Computed values

Formula & Space group & Method & ρ [g/cc] & Mean nearest-neighbor separation [Å] & Unit-cell parameter a [Å] & Length of lattice vector b [Å] & Cell parameter along the c axis [Å] & avg. NN distance at the As site (6 neighbors) [Å] \\
\hline
GaAlNAs & Pmm2 & r2SCAN meta-GGA & 4.805 & 2.097 & 3.540 & 3.619 & 5.008 & 2.741 \\